DFT results

## cubic U-Co-Ga compound UCo₄Ga (space group F4̄3m)
hybrid DFT (HSE06) results
density of states N(E) averaged over approximately EF ± 0.2 eV: 0.565 states/eV per atom